{"formula": "La4S2I3", "sg": "P-3m1, trigonal", "xc": "r²SCAN+rVV10", "volume per atom [Å³ per atom]": 32.0}
{"formula": "Hf15PbGe16", "sg": "Cm, monoclinic", "xc": "r²SCAN", "volume per atom [Å³ per atom]": 18.6}
{"formula": "Zr2SbN2", "sg": "P63/mmc, hexagonal", "xc": "r²SCAN", "volume per atom [Å³ per atom]": 16.9}
{"formula": "Mg4ZrTi5O16", "sg": "Cm, monoclinic", "xc": "r²SCANh", "volume per atom [Å³ per atom]": 11.1}